Computed values

According to PBEsol on HSE06 geometries, Sn-site Ca in rutile tin(IV) oxide (charge -1, spin 1/2, about Cs symmetry, nucleus: Sn with 6 O at 1.99 to 2.12 Å, 2.12 Å from the atom with the most spin) has a spin density integrated over the atom's Voronoi cell of -0.005 electrons.
At the ωB97M-V/SMD//B3LYP-D4 level, the fourth transition state in the aqueous cleavage of the Si-O bond of SiF3-OZr(OH)3 (a cluster model of a silicate of Zr) by OH⁻ (3 further explicit waters, etchant at 1 mol/L, associative path; at this point: Si-O breaks) shows a WBI(Si–O_leaving) of 0.06, a q_IAO(central Si) of 1.99 e and an IAO charge on the leaving O of -0.90 e.
At the HSE06 hybrid DFT level, the Ca-vacancy pair (Ca_Ga–V_Ga) in wurtzite gallium mononitride [No. 186] (net spin 1 μB at charge +1 and 0 μB at charge 0) (remark: the same atoms are lower as another defect; the carrier moves to other atoms on the way, and a lower barrier may exist; such barriers missed their lab check, and real ones can be far lower) shows a classical thermal barrier for hole capture from the 1D configuration-coordinate model, starting charge state 0 of 0.16 eV and a Marcus-theory energy barrier to hole capture, initial charge 0 of 0.04 eV.
At the DFT (PBEsol) level, Ru on Ta's site at the ⟨100⟩ edge dislocation in Ta [Im-3m] (Burgers vector ⟨100⟩, line along ⟨011⟩, glide plane (011), one defect per 9.3 Å of line) shows a bulk value of the shortest Ru bond length of 2.78 angstrom and a Lowdin charge of Ru, bulk of 0.18 e.
According to HSE06 hybrid DFT, F on O's site in amorphous Ga-Zn oxide (Ga:Zn = 5:1) (at an O site originally bonded to Ga at 1.85 Å, Ga at 1.86 Å, Ga at 1.96 Å, Fermi level at the conduction band minimum, against ½F2 and ½O2) (remark: a learned potential made the glass; not checked against measurements; one site in one model; may include the glass's own relaxation; includes a lasting rearrangement of the glass) has a defect formation energy, q = +1 of -0.14 eV.
According to B3LYP-D4/C-PCM with 12 explicit outer waters, aqueous [TeO(H2PO4)2(OH)3]⁻ (octahedral, singlet, ligand bound by 2 phosphoryl O, protonated at phosphoryl O ×4; ligand, in any protonation state: phosphate) (remark: a species may have a lower form) has a ⟨r(Te–O_phosphoryl)⟩ of 2.066 angstrom, a ⟨r(Te–O_oxo)⟩ of 1.903 angstrom, a mean Te–O(hydroxo) distance of 1.938 angstrom, a number of hydrogen bonds accepted from the solute by outer-shell water molecules of 4 and a number of hydrogen bonds donated to the solute by outer-shell water molecules of 7.
According to LAK on r2SCAN geometries, an O atom (bonded to 1 Ga and 3 Zn; 3.25 Å from the defect) at an O vacancy (charge +2; the missing O was bonded to 1 Ga and 3 Zn; nearest metals Ga at 1.8 Å, Zn at 2.2 Å, Zn at 2.3 Å, Zn at 2.3 Å and Zn at 3.1 Å) in amorphous Ga-Zn mixed oxide with a molar Ga-to-Zn ratio of 1:2 (remark: such values missed their lab check; a learned potential made the glass) has a ¹⁷O C_Q of 3.00 MHz.
According to r2SCAN meta-GGA, beta-Ga2O3 (C2/m) containing 1.6×10²¹ selenium atoms per cubic centimeter in place of 4.17% of its gallium atoms (periodic array of neutral dopants, site beside 4 O, at the undoped r2SCAN lattice, site symmetry m, no spin-orbit coupling) (remark: not checked against measurements; another form is close in energy, and other methods may prefer it) has a conduction-band velocity normalised to the undoped value, after correction for supercell folding, at the energy to which one electron per dopant would fill the band of 0.78, a Bloch spectral weight of the unfolded CB where E_F would lie if each dopant donated one electron of 60 %, a Se character of the CB (at E_F for 1 e⁻ per dopant) of 14 % and a site-projected conduction-band weight (replaced atom, before doping, at the level reached with one electron per dopant) of 2.0 %.
According to HSE06 hybrid DFT, N on O's site near the interface of SiO2 on the polar faces of Al0.25Ga0.75N (5.6 Å into the amorphous SiO2 from interface 1, the metal face, (0001), of Al0.25Ga0.75N against SiO2, at a site bonded to 2 Si) (remark: one site in one model; this method missed its lab check) has an isotropic part of the 14N hyperfine tensor at the atom with the largest spin, charge state +1 of 30.7 MHz.
At the RPBE on r2SCAN geometries level, interstitial Nb (Nb_i) diffusion in pentatitanium trisilicide (Ti5Si3) [No. 193] (remark: not checked against measurements) shows an E_m along [001] of 0.89 eV, an activation energy for migration in three dimensions of 3.01 eV, a dissolution energy of Nb at the rate-limiting saddle point (reference: bulk niobium) of 3.68 eV, a ΔE (true interstitial − most stable form, on a host atom's site) of 0.27 eV and a diffusion barrier between interstitial sites, excluding paths that rest on a host atom's site of 0.62 eV.
At the r2SCAN+rVV10 level, the reaction Si-C + CH3OH → Si-OCH3 + H-C of one molecule with one Si-C bond in SiBCN (amorphous, 8 at% H, model formula Si28B24N54C8H10) (at one 1.81 Å bond picked as typical, with the attacked Si bonded to 2 N and 2 C, and the leaving C to 2 B and 2 Si at angles of 81°, 104° and 132° to the bond) (remark: not checked against measurements; the glass is a bond-switching model; this glass's gap and easiest reactions may be those of defects) shows an energy of the pre-reaction complex relative to the gas-phase molecule and the bare glass of -0.85 eV.
According to rev-vdW-DF2, adsorbed atomic H on Al/Ir-terminated, (110)-oriented IrAl predosed with Cl to a coverage of 8.8 × 10¹⁴ atoms/cm² (1.02 nm² cell) (remark: the surface itself rearranges) has a minimum adsorbate–surface H–Ir distance of 1.63 angstrom.
At the HSE06 ΔSCF on r2SCAN geometries level, an O atom (neighbours In at 2.06 Å (which has 5 O), In at 2.14 Å (5 O), In at 2.14 Å (5 O)) in amorphous In-Ga mixed oxide with a molar In-to-Ga ratio of 3:1 (defect-free, quenched sample 8) (remark: not checked against measurements; a learned potential made the glass) shows an O 1s core-level binding energy shift relative to the O average in the defect-free film of -0.36 eV.
At the HSE06 at r2SCAN's lattice level, the C-H pair (C_O–H_i) in ferroelectric orthorhombic hafnium(IV) oxide (charge +3, at a 3-fold site of O, C1 symmetry) shows a bond length r(H–C) in the defect centre of 1.093 angstrom.
At the r2SCAN meta-GGA level, an O atom (bonded to 3 Ga; 2.58 Å from the defect) at interstitial H (charge -1; as H on metal; nearest metals Ga at 1.6 Å, Ga at 1.8 Å, Ga at 2.8 Å, Ga at 2.9 Å and Ga at 3.0 Å) in Ga2O3 in the amorphous phase (remark: not checked against measurements; a learned potential made the glass; usually not the lowest form at this charge; without the cell's charged background, about 0.2 eV higher per unit of positive charge; with the core hole its sign may differ) shows an initial-state ΔBE(O 1s) vs. the O mean in the defect-free film of -0.03 eV and an initial-state O 1s core-level shift (CLS) from the same atom's binding energy in the pristine structure of -0.29 eV.
According to HSE06-D3(BJ), the band of the Si-O stretch of OH bonded to Si (mixed with the motion of the slab's own bonds; one mode per cell) at the reacting site after the step O-HfCl3* + H2Se → O-HfCl2(SeH)* + HCl (earlier: HfCl4 binds at O-H and loses Cl as HCl) on Q³ α-cristobalite SiO2(101) surface (4.9 SiOH nm⁻²) (1.6 nm² cell) (remark: the product may have lower forms) has an average length of the stretching bonds of 1.611 angstrom.
At the optB88-vdW//rev-vdW-DF2 level, cyclo[CH(CH3)CH2CH2CH2CH2] adsorbed on Al-terminated D023-ZrAl3(110) (remark: the same calculation in rev-vdW-DF2 missed its lab check) shows a ΔE_ads (negative for stable adsorption) of -0.58 eV and a formation energy (reference species: CH4(g), H2(g)) of 3.44 eV.
According to ωB97M-V/SMD//B3LYP-D4, the initial intermediate of aqueous F⁻ cleavage of the Si-N bond in SiF3-NHBH2, a cluster model for SiBN (3 further explicit waters, etchant at 1 mol/L, associative path; at this point: adduct) has a WBI(Si–N_leaving) of 0.69, a q_IAO(central Si) of 2.01 e and an IAO charge on the leaving N of -0.97 e.
At the HSE06 hybrid DFT level, a three-Ga-backed N dangling-bond trap near SiO2 on polar-face GaN (0.8 Å into the GaN from interface 2, the N face, (000-1), of GaN against SiO2, total charge 0, reaction: N-H + H′2 → N-H′ + HH′) (remark: one path at one site in one model; not checked against measurements) shows an activation energy of the forward reaction of 2.26 eV, a reverse barrier of 2.26 eV and a reaction energy (negative = exothermic) of 0.00 eV.
At the r2SCAN+rVV10 level, a 5-atom Ta cluster on bare CoSi2(111), ending in a Si-Co-Si trilayer (unreacted with the surface) (remark: this method missed its lab check; a larger cell may hold a lower, longer shape) shows a ΔE(upright or heaped − flat-lying) of 0.46 eV.
At the ωB97M-V/SMD//B3LYP-D4 level, intermediate 1 in the scission of the Ge-O bond of GeO2 (cluster model Ge(OH)3-OGe(OH)3) by the HF2⁻ anion in an aqueous medium (6 further explicit waters, etchant at 1 mol/L, associative path; at this point: adduct) shows a WBI(Ge–O_leaving) of 0.54, a q_IAO(central Ge) of 1.75 e, an IAO charge on the leaving O of -0.94 e and a Wiberg index of the Ge–F bond just formed of 0.47.
At the RPBE level, Au/Cu(111) (single adatom, 3% biaxial tensile strain) (remark: the same calculation in r2SCAN+rVV10 missed its lab check on metal adatoms) shows an adsorption energy relative to the free atom (negative = bound) of -2.464 eV.
At the PBEsol with a finer k-mesh on r2SCAN+rVV10 geometries level, a shorted FeCAP made of (001)-oriented Pca21 ZrO2 and W(110) electrodes (8 cation planes thick, bcc W strained to fit the film, abrupt single-domain model, polarization counted from cubic fluorite, with 1/2 O removed and 1/2 N added for each outermost cation at its top interface, polarized away from the top interface) (remark: not checked against measurements; includes any change in the interface's reconstruction) shows an energy change from the stoichiometric interface (relative to O2 and N2 at 0 K, uncorrected) of 1.82 eV per O replaced.
At the r2SCAN meta-GGA level, Li_i at the Ga core of the full 60° dislocation in gallium monoarsenide (GaAs) [No. 216] (Burgers vector 1/2⟨110⟩, line along ⟨110⟩, glide plane (111), core structure: glide set, with a 5/7 ring and a single period, one defect per 16.0 Å of line) shows a nearest-neighbor distance of Li in bulk, q = +1 of 2.50 angstrom and a Lowdin charge of Li, bulk defect in charge state +1 of 0.76 e.
At the r2SCAN meta-GGA level, a Ga atom (with a share of the trapped electrons; neighbours O at 1.79, 1.97 and 1.99 Å; nearest metal Ga at 2.44 Å; 1.23 Å from the defect) at an O vacancy (charge 0; the missing O was bonded to 2 Ga and 1 Zn; nearest metals Ga at 1.2 Å, Ga at 1.5 Å, Zn at 2.7 Å, Ga at 3.5 Å and Zn at 3.6 Å) in amorphous Ga-Zn mixed oxide with a molar Ga-to-Zn ratio of 2:1 (remark: a learned potential made the glass; includes a lasting rearrangement of the glass) shows an increase in s-electron count within the atomic sphere relative to the same atom without the defect of 0.10.
At the r2SCAN meta-GGA level, an In atom (bonded to 5 O; to 6 O without the defect; 2.12 Å from the defect) at an O vacancy with one H 2.1 Å away (charge -1; as H on metal; the missing O was bonded to 3 In and 1 Zn; the metals nearest to the vacant site are Zn at 1.7 Å, In at 1.7 Å, In at 2.1 Å, In at 2.6 Å and Zn at 3.6 Å) in non-crystalline In–Ga–Zn oxide with [In]:[Ga]:[Zn] = 2:1:2 (remark: not checked against measurements; a learned potential made the glass; it may ionize in a larger cell; metals trap two of the electrons, and in HSE06 such forms are almost never as stable as charge +1; without the cell's charged background, about 0.2 eV higher per unit of positive charge; with the core hole its sign may differ) shows an initial-state ΔBE(In 1s) vs. the In mean in the defect-free film of -0.03 eV and an initial-state In 1s core-level shift (CLS) from the same atom's binding energy in the pristine structure of 0.28 eV.
According to PBEsol on HSE06 geometries, the La-vacancy pair (La_Zr–V_O) in monoclinic zirconium(IV) oxide [No. 14] (charge -2, spin 1/2, on the O site with 3 Zr at a mean 2.09 Å, about C1 symmetry, nucleus: Zr with 7 O at 2.06 to 2.26 Å, 3.55 Å from the atom with the most spin) (remark: hardly checked against measurements for such a metal; much of the isotropic part may be the PAW potential's error; the isotropic part is numerically unsure by about 3 MHz; the orbital term is left out, and may be large; the isotropic part lacks core polarization) has a ⁹¹Zr Fermi contact term A_iso of -6.45 MHz.
According to r2SCAN meta-GGA, an O atom (bonded to 1 In and 2 Ga; 3.82 Å from the defect) at an O vacancy (charge 0; the missing O was bonded to 1 In and 2 Ga; nearest metals Ga at 1.5 Å, Ga at 1.7 Å, In at 2.3 Å, In at 3.5 Å and In at 3.6 Å) in amorphous In-Ga oxide (In:Ga = 1:1) (remark: not checked against measurements; a learned potential made the glass; with the core hole its sign may differ) has an initial-state ΔBE(O 1s) vs. the O mean in the defect-free film of -0.04 eV and an initial-state O 1s core-level shift (CLS) from the same atom's binding energy in the pristine structure of -0.08 eV.
At the DFT (PBEsol) level, diffusion of the pair of substitutional S and a vacancy on Sc sites along the Σ5 (310)[001] symmetric tilt grain boundary in L12 Al3Sc (remark: not checked against measurements) shows a defect segregation energy, E_seg, from the Al3Sc bulk to the boundary (negative for attraction) of -1.75 eV.
According to rev-vdW-DF2, SiI on Si-terminated TaSi2(10-12) with 7.9 preadsorbed Si atoms per nm² (1.53 nm² cell) (remark: the surface itself rearranges) has a shortest silicon-silicon bond from adsorbate to surface of 2.29 angstrom and a Si–I bond length in the adsorbate of 2.47 angstrom.
According to RPBE//rev-vdW-DF2, the reaction cyclo[C(CH3)CH2CH2CH2CH2]* → cyclo[C(CH3)CH2CH2CH2CH]* + H* on Hf/N-terminated HfN(100) (remark: not checked against measurements) has a ΔE_rxn (species adsorbed separately) of 0.16 eV.
According to RPBE on rescaled r2SCAN geometries, one B atom captured by the Pd monovacancy in dipalladium silicide (Pd2Si) [No. 189] (the lowest of the inequivalent Pd sites, B next to 2 Si and 4 Pd, including the vacancy's formation, B taken from B2H6 with release of H2, removed Pd referred to the pure element) (remark: not checked against measurements; a site further from the vacancy may bind it more) has a dissolution energy neglecting zero-point vibrations of 2.62 eV and a heat of solution with the ZPE correction calculated in r2SCAN of 2.27 eV.